HSE06 gives Sr2Ca2Mg (I4/mmm) a computed band gap of 0.00 eV.
SOGGA gives Fe3Co4 (R3m) a density of states within about 0.4 eV of the Fermi level of 1.053 states/eV per atom, a spin polarisation near the Fermi level of -62.66 % and a largest spin moment on one atom of 2.612 μB.
PBEsol predicts that IrPTe (P2_13) has a bulk modulus of 175 GPa.
HSE06 predicts that O replacing P in In4NPAs2 (Pm) (1 out of 4) (remark: doubtful: it includes the strain energy of another functional's geometry) has a substitution energy of -1.44 eV.
rVV10 gives a sheet of AsP (P21/m) (3 layers) an ionization potential of 5.00 eV.
PET-OMat-S+D3(BJ) (machine-learned potential) predicts that a neutral Ga vacancy (site 1 of 2) in In4Ga2AlAs7 (Cm) (vs. pure elements, 42 atoms/cell) has a formation energy of 2.59 eV.
r2SCAN+rVV10 gives Au substituting for Ni (next to 3 Fe and 9 Ni) in FeCo3Ni8 (P-31m) (1 in 24) a substitution energy of 0.83 eV.
PET-OMat-S (machine-learned potential) predicts that Fe2CoPd3 (P4/mmm) has a shear modulus (Hill average) of 75.01 GPa, a Young's modulus (Hill average) of 191.6 GPa, an elastic constant C11 of 278.2 GPa, an elastic constant C12 of 39.88 GPa, an elastic constant C13 of 108.4 GPa and an elastic constant C33 of 219.6 GPa.
r2SCAN+rVV10+SOC gives a neutral Cu interstitial in NbWS2Se2 (Cm) (vs. pure elements, 24 atoms/cell) (remark: doubtful: it includes the strain energy of another functional's geometry) a formation energy of -0.36 eV.
r2SCAN gives Au replacing Pd (site 3 of 4) in HfPd9Zn2 (P4/mmm) (1 out of 18) a density of states within about 0.4 eV of the Fermi level of 0.701 states/eV per atom.
r2SCAN predicts that a neutral B interstitial in CaFe4Al8 (C2/m) (vs. pure elements, 26 atoms/cell) (remark: doubtful: it includes the strain energy of another functional's geometry) has a formation energy of 1.87 eV.
r2SCAN predicts that Ag2F5 (C2/c) (remark: doubtful: it relaxed to a cell whose proportions differ from the given one's by over 8%) has a computed band gap of 0.00 eV.